Task: estimate the r²SCAN on HSE06 geometries result for a Mg substitutional on Sn (MgSn) in cassiterite (stannic oxide) (charge -1, spin 1/2, about Cs symmetry, nucleus: Sn with 6 O at 2.01 to 2.14 Å, 2.14 Å from the atom with the most spin) (remark: the isotropic part lacks core polarization).
Answer: a_iso(¹¹⁹Sn) 150 MHz and A_dip(¹¹⁹Sn) (A∥ = A_iso + 2A_dip) 5.25 MHz

Q: What does ωB97M-V//PBE0-D3(BJ) give for the gas-phase reaction Al(nPr)3 → Al(nPr)2 + nPr (remark: not checked against measurements)?
A: The ΔH_diss(298 K) of the bond is 339.1 kJ mol⁻¹, the reaction free energy at 298 K and 1 bar is 276 kJ mol⁻¹, the reaction free energy at 500 K and 1 bar is 231 kJ mol⁻¹ and the reaction free energy at 700 K and 1 bar is 186 kJ mol⁻¹.

Q: What does PBE0-D3(BJ)/SMD//B3LYP-D4 give for Si-H bond breaking in SiHF2-H (etch species: OH⁻, solvent: water) (3 added explicit waters, c(etchant) = 1 mol/L, associative path instead of the lowest path located) (remark: this method missed its lab check; rough, as a constrained structure stands in for a saddle)?
A: The Gibbs energy of activation at 25 °C taken as the largest increase from the reactants or any preceding minimum is 76.6 kJ mol⁻¹.

Q: What does PBEsol give for AlN (wurtzite), Gd content 8.33% of cation sites (uniform switching path through layered-hexagonal, (0001) film, ε_biax = -3%, one quasirandom Al44Gd4N48 cell) (remark: not checked against measurements)?
A: The polarization switching barrier is 616.9 meV per formula unit and the E_reversed − E_initial (dopants fixed in place) is 0.7 meV per formula unit.

Q: What does ωB97M-V//r²SCAN+rVV10 give for the ligand transfer F* + Al(CH3)3 → CH3* + AlF(CH3)2, which hands CH3 to a top Al atom (originally bonded to 2 O and 2 F) on fluorinated α-Al2O3(0001) with 10.2 F/nm² (cell area 1.37 nm²) (remark: not checked against measurements; the starting site has a lower form)?
A: The pre-reaction adsorption energy, negative for a bound state is -1.45 eV, the overall reaction energy, separated reactants to separated products is -0.48 eV, the reaction energy from the separated reactants to the adsorbed products, before desorption is -1.64 eV and the E_des of the gaseous product is 1.16 eV.

Task: estimate the HSE06 on r²SCAN+rVV10 geometries result for Zn-doped wurtzite Al0.67Sc0.33N with 18.8% cation substitution and compensating N vacancies on 6.25% of N sites (0 GPa, one Al23Sc16Zn9N45 quasirandom supercell, lowest of the unconstrained ferroelectric switching paths found, 48 formula units) (remark: not checked against measurements).
Answer: polarization switching barrier 31.2 meV per formula unit

Q: What does transition-state theory on HSE06-D3(BJ)//r²SCAN+rVV10 give for the reaction SiCl2(g) + Cl* → SiCl3* (insertion in a surface bond) at a surface Si atom on Si(111):Cl (surface supercell of 1.15 nm²) (remark: not checked against measurements)?
A: The log10(k/s⁻¹) from the adsorbed state at 800 °C is 6.8 and the log10(k/s⁻¹) from the adsorbed state at 1000 °C is 7.4.

Q: What does LDA give for a 5-layer stack of BN in Ab Ca Bc Ca Ab stacking (stacking listed bottom to top, anions in uppercase) (remark: not checked against measurements)?
A: The average electrostatic potential at the atoms of layer 2 relative to those of layer 1 (layers numbered from the bottom) is -131.4 mV, the average electrostatic potential at the atoms of layer 3 relative to those of layer 2 (layers numbered from the bottom) is -142.9 mV, the average electrostatic potential at the atoms of layer 4 relative to those of layer 3 (layers numbered from the bottom) is 142.9 mV and the average electrostatic potential at the atoms of layer 5 relative to those of layer 4 (layers numbered from the bottom) is 131.4 mV.

Task: estimate the ωB97X-D3(BJ) result for gaseous tBuCl⁻ (doublet, in loosely held pieces, anion of: tert-butyl chloride).
Answer: C-H distance (min.) 1.104 Å, shortest C-C distance 1.499 Å and C-Cl distance (min.) 3.703 Å

Q: What does LAK give for Li2PdGa (space group F-43m, cubic) (remark: not checked against measurements)?
A: The ρ₀λ figure of merit in the constant-mean-free-path approximation is 8.17 ×10⁻¹⁶ Ω m².

Task: estimate the optB88-vdW//r²SCAN+rVV10 result for the reaction Ru(tmm)(CO)3 → Ru(tmm)(CO)2* + CO (Ru(tmm)(CO)3 = tricarbonyl(trimethylenemethane)ruthenium) at a full inhibitor layer of 2,2,6,6-tetramethyl-3,5-heptanedione (enol) (bound by Hthd + OH* → C11H19O2* + H2O; 1.4 per nm²) on OH-terminated amorphous SiO2 (4.1 OH nm⁻²) (supercell area of 1.45 nm²) (remark: not checked against measurements; an unconfirmed saddle; one patch of a glass that a learned potential made; the reference layer relaxed to a lower form; the slab has a lower form).
Answer: energy of the transition state with respect to the separated reactants 1.44 eV, reaction barrier from the adsorbed state 2.19 eV and shift of the transition-state energy by the inhibitor, inhibited less uninhibited surface, each at its best site 0.73 eV

Q: What does r²SCAN+rVV10 give for La-doped antipolar orthorhombic Pbca Hf0.5Zr0.5O2 with 6.25% La on the cation sites and 1.56% charge-compensating O vacancies on the O sites (in-plane cell vectors of the polar phase's (111) plane scaled by +3% biaxial strain, own orientation of lowest energy, one special quasi-random Hf15Zr15La2O63 cell) (remark: not checked against measurements)?
A: The calculated bandgap (counting any defect levels) is 4.26 eV.

Q: What does r²SCAN-D4//ωB97X-D3(BJ) give for the reaction AsF2Cl(g) → AsF2(g) + Cl(g) (remark: not checked against measurements)?
A: The bond dissociation energy (BDE) at 0 K is 3.53 eV.

Task: estimate the a collision-limit estimate on r²SCAN-D4//PBE0-D3(BJ) result for the gas-phase reaction Hf(CF3)(NMe2)3 → Hf(CF3)(NMe2)2 + NMe2 (remark: not checked against measurements; a species has a lower, rearranged form).
Answer: log10 k∞ (s⁻¹), upper bound, 200 °C -22.1, log10 k∞ (s⁻¹), upper bound, 300 °C -14.7 and log10 k∞ (s⁻¹), upper bound, 400 °C -9.5

Task: estimate the r²SCAN+rVV10 result for a lone Cu adatom on stepped Ir(111) at the B step (triangular microfacet).
Answer: nearest-neighbor Ir distance at the step foot 2.47 Å, qB at the foot of the step 0.29 e and absolute Hirshfeld spin moment at the foot of the step 0.00 Bohr magnetons

Q: What does ωB97M-V//ωB97X-D3(BJ) give for gaseous Cr(acac) (name: (acetylacetonato)chromium)?
A: The Cr 3d character of the vertically ionized orbital is 74 %, the O 2p character of the vertically ionized orbital is 18 %, the weight of the vertical-ionisation hole orbital outside the span of the occupied free-atom shells is 4 % and the r_rms of the orbital vacated on vertical ionisation is 1.4 Å.

Task: estimate the r²SCAN result for Ag at the Σ5 (001) twist grain boundary in bcc Mo (one solute atom per 0.99 nm²) (remark: only its sign was checked against measurements).
Answer: free-surface minus interface segregation energy per solute atom (Rice-Wang, negative = embrittling), with the solute at its as-cleaved surface site -1.55 eV and ΔW_sep (solute at its as-cleaved surface site) -0.25 J/m2

Q: What does r²SCAN+rVV10 on rescaled r²SCAN geometries give for the bound vacancy–nitrogen pair in platinum (space group Fm-3m, cubic) (equilibrium vacancies, 1 bar NH3 + 1 bar H2, compound formation excluded) (remark: not checked against measurements; run without spin, though r2SCAN would give the crystal moments; a site further from the vacancy may bind it more)?
A: The log10 of the nitrogen solubility (atoms per host atom) at 100 °C is -41.3, the log10 of the nitrogen solubility (atoms per host atom) at 400 °C is -21.8 and the log10 of the nitrogen solubility (atoms per host atom) at 800 °C is -12.6.

Task: estimate the RPBE on r²SCAN+rVV10 geometries result for single K atom on freestanding 1T-PtSe2 monolayer with one Se vacancy in the top Se layer (remark: the same calculation in r2SCAN+rVV10 missed its lab check; may not be converged).
Answer: transition-state energy for penetration relative to the free atom 1.82 eV and transition-state energy of through-layer migration, adatom on the pristine layer as reference 3.25 eV

Task: estimate the LAK on r²SCAN geometries result for an In atom (neighbours O at 2.12, 2.16, 2.19, 2.20, 2.30 and 2.60 Å; nearest metal In at 3.33 Å; 6.97 Å from the defect) at an O vacancy (charge +1; the missing O was bonded to 2 In and 2 Zn; nearest metals In at 2.0 Å, Zn at 2.2 Å, Zn at 2.6 Å, In at 3.2 Å and In at 3.5 Å) in amorphous oxide with a metal composition of In:Ga:Zn = 4:2:3 (remark: a learned potential made the glass; it may ionize in a larger cell; this form is never the stable one in HSE06).
Answer: local s spin magnetization inside the PAW sphere 0.005 electrons, p-projected spin density integrated over the atomic PAW sphere 0.001 electrons and d spin density integrated over the atom's PAW sphere 0.000 electrons

Task: estimate the ωB97M-V//ωB97X-D3(BJ) result for the gas-phase dissociative electron attachment e⁻ + Ta(NtBu)(NEt2) → Ta(NEt2)⁻ + NtBu (remark: not checked against measurements).
Answer: Eth (thermochemical, 0 K) 5.64 eV

Q: What does rev-vdW-DF2 give for an adsorbed gold cluster of 2 atoms on single-layer WSe2 (without surface reaction) (remark: the same calculation in r2SCAN+rVV10 missed its lab check)?
A: The energy of the heaped or upright form less the flat-lying form is -0.36 eV.

Q: What does transition-state theory on optB88-vdW//r²SCAN+rVV10 give for the reaction O-H* + Ru(EtCp)2 → O-Ru(EtCp)* + EtCpH (Ru(EtCp)2 = bis(ethylcyclopentadienyl)ruthenium) at a full inhibitor layer of aniline (bound by aniline + OH* → C6H6N* + H2O; 2.7 per nm²), less one molecule per cell, on OH-terminated amorphous TiO2 (4.1 OH nm⁻²) (at a gas pressure of 10 Pa, in a 1.46 nm² simulation cell) (remark: not checked against measurements; an unconfirmed saddle; one patch of a glass that a learned potential made; the separated products may be too high; with estimated vibrations)?
A: The log10 of the net rate per site in s⁻¹ at 150 °C, ignoring competing reactions is -6.1, the log10 of the net rate per site in s⁻¹ at 250 °C, ignoring competing reactions is -4.0 and the log10 of the net rate per site in s⁻¹ at 350 °C, ignoring competing reactions is -3.3.

Q: What does LAK on r²SCAN geometries give for a Zn atom (bonded to 4 O; 3.11 Å from the defect) at interstitial H (charge +1; as a hydroxyl; nearest metals In at 2.5 Å, Zn at 2.7 Å, In at 2.8 Å, Ga at 2.9 Å and In at 3.1 Å) in amorphous oxide with a metal composition of In:Ga:Zn = 2:1:2 (remark: such values missed their lab check; a learned potential made the glass)?
A: The C_Q (e²qQ/h) of ⁶⁷Zn is -9.8 MHz.

Task: estimate the HSE06 result for a Co substitutional on In (CoIn) in bixbyite indium(III) oxide (space group Ia-3, cubic) (energetically preferred configuration in each charge state) (remark: not checked against measurements).
Answer: defect relaxation volume for q = 0 -7.7 Å^3

Q: What does PBE0-D3(BJ)//ωB97X-D3(BJ) give for the ionizing collision of an electron with a free TaHCl2 molecule producing TaCl2 + H⁺ + 2e (remark: not checked against measurements; a ground state's spin is unsure)?
A: The Eth (thermochemical, 0 K) is 16.61 eV.

Q: What does DD-r²SCAN + one-dimensional multiphonon theory with HSE06 coupling give for a Cu substitutional on Si (CuSi) in 4H-silicon carbide (at the h site of Si, total magnetic moment 1 μ_B for q = -2 and 0 μ_B for q = -3) (remark: such values missed their lab check badly, and real capture can be far faster)?
A: The σn(T = 300 K) for direct multiphonon capture of an electron at a defect of charge -2 is 6.1e-20 cm².

Q: What does PBE0-D3(BJ)/SMD//B3LYP-D4 give for HF2⁻-induced splitting of Si(OH)3-OSi(OH)3 (SiO2 model cluster) at its Si–O bond under aqueous conditions (1 further explicit water, etchant at 1 mol/L, associative path) (remark: this method missed its lab check; with so few waters the separated reactants lie too high, so the etchant seems too reactive)?
A: The Gibbs energy of activation at 25 °C taken as the largest increase from the reactants or any preceding minimum is 44.6 kJ mol⁻¹ and the log10(k_Eyring/s⁻¹) per bond at 25 °C with 1 mol/L etchant is 5.0.

Q: What does ωB97M-V/SMD//B3LYP-D4 give for the transition state in the aqueous cleavage of the Si-H bond of Si(SiH3)3-H (a cluster model of silicon) by acid hydrolysis with H3O⁺ (3 further explicit waters, etchant at 1 mol/L, direct path with no adduct; at this point: Si-O forms, Si-H breaks and 3 H transfers)?
A: The Wiberg bond index (WBI) for the Si-H bond to the departing group is 0.35, the IAO net charge q(Si) of the central atom is 0.24 e, the IAO charge on the leaving H is -0.21 e and the Si-O Wiberg bond order (forming bond) is 0.34.

Q: What does HSE06 give for an Ag substitutional on Zn (AgZn) in wurtzite zinc(II) oxide (space group P63mc, hexagonal)?
A: The d_min(Ag–O), q = +1 is 2.09 Å, the distance of the Ag atom from the lattice site, charge +1 is 0.09 Å, the d_min(Ag–O), q = 0 is 2.08 Å, the distance of the Ag atom from the lattice site, charge 0 is 0.02 Å, the d_min(Ag–O), q = -1 is 2.26 Å and the distance of the Ag atom from the lattice site, charge -1 is 0.15 Å.

Q: What does optB88-vdW//rev-vdW-DF2 give for the reaction TiCl4(g) + 3 Al(CH3)3(g) → Al3Ti(s) + 5/2 C2H6(g) + 4 CH3Cl(g) (remark: this method missed its lab check, putting depositions too far uphill)?
A: The electronic energy change of the reaction, ΔE is 3.06 eV, the reaction free energy at 200 °C with each gas at 1 bar is 2.82 eV, the reaction free energy at 300 °C with each gas at 1 bar is 2.72 eV and the reaction free energy at 400 °C with each gas at 1 bar is 2.63 eV.

Task: estimate the r²SCAN+rVV10//rev-vdW-DF2 result for splitting of Ru(CH2CHCHCH2)(CO)2* into co-products Ru(CH2CHCHCH2)(CO)* and CO* on the (0001) face of ruthenium (remark: this method puts whole depositions too far uphill).
Answer: reaction energy for separately adsorbed reactants and products -0.39 eV